When monoclinic C3H3BrN2Se3 (space group P21/m) is calculated with MACE-MPA-0+D3(BJ) (machine-learned potential) (remark: doubtful: it relaxed to a cell whose proportions differ from the given one's by over 8%), the volume is 17.6 Å³ per atom. We ran MACE-MPA-0 (machine-learned potential) on tetragonal Co2 Mo1 Pt1 (space group I4/mmm) and found that its shear modulus (Hill average) is 134.2 GPa, its Young's modulus (Hill average) is 345.4 GPa, its elastic constant C11 is 378.3 GPa, its elastic constant C12 is 210.5 GPa, its elastic constant C13 is 209.3 GPa and its elastic constant C33 is 421.9 GPa. We ran RPA@PBEsol on Zr2CoN2 (space group I4/mmm) (remark: doubtful: it includes the strain energy of another functional's geometry) and found that its energy of formation is -1.41 eV per atom. We ran TASK on triclinic C4H6O2Se2 (space group P-1) (on the lattice of C4H6O2S2) and found that its calculated smallest direct gap is 2.420 eV. When trigonal Co1 Cu2 In3 (space group P-3m1) is calculated with r²SCAN, the elastic constant C33 is 174.8 GPa, the elastic constant C44 is 28.61 GPa, the Poisson's ratio (Hill average) is 0.366, the longitudinal speed of sound in a polycrystal is 4.158 km/s, the transverse speed of sound in a polycrystal is 1.910 km/s and the elastic Debye temperature is 254.9 K. We ran r2SCAN-L on cubic C1 Ga1 Ti3 (space group Pm-3m) (-1.5% biaxial strain in the (001) plane) and found that its volume is 13.9 Å³ per atom. We ran r²SCAN on InAl3SbAs3 (space group P1) and found that its volume is 25.7 Å³ per atom. We ran GGA-PBEsol on orthorhombic V7 W5 (space group Cmmm) and found that its calculated band gap is 0.00 eV. When monoclinic Ca2 O8 Ti1 Y3 (space group Cm) is calculated with GGA-PBEsol, the energy of formation is -3.33 eV per atom. When triclinic C6H14CuN4O12 (space group P-1) is calculated with BEEF-vdW, the largest spin moment on one atom is 0.649 μB. When tetragonal Ga3 Ir4 Zn1 (space group P4/mmm) is calculated with PET-MAD-S 1.6 (machine-learned potential), the elastic constant C44 is 97.59 GPa, the Poisson's ratio (Hill average) is 0.298, the longitudinal speed of sound in a polycrystal is 4.698 km/s, the transverse speed of sound in a polycrystal is 2.519 km/s and the elastic Debye temperature is 350.3 K. When Sr2ZnPBi (space group P21/m) is calculated with MACE-MPA-0 (machine-learned potential) (remark: without LO-TO splitting), the top optical phonon is 332 cm⁻¹. When rhombohedral Co3 Zn4 (space group R-3m) (on the lattice of Ir3Zn4) is calculated with GGA-PBEsol (remark: doubtful: a control may not isolate what it is meant to, or may not be quite as described), the net moment is 0.43 μB per atom. We ran r²SCAN on triclinic Ba2 Na2 O2 S4 U1 (space group P-1) (+4.5% biaxial strain in the (001) plane, other dimensions held) and found that its mean distance to the nearest neighbour is 2.492 Å, its shortest distance from Na to its first shell of neighbours is 2.619 Å and its longest distance from Na to its first shell of neighbours is 2.619 Å. When Cd4La3LuPd8 (space group R-3m) is calculated with MS-B86bl, the energy of formation is -0.65 eV per atom. When CrRuP (space group Pnma) (at 5 GPa) is calculated with r²SCAN, the onset of strong absorption (10 per μm) is 0.998 eV, the reflectance at 589 nm is 54.72 %, the refractive index at 589 nm is 4.867, the extinction coefficient at 589 nm is 2.927, the refractive index at 193 nm is 1.933 and the extinction coefficient at 193 nm is 1.996.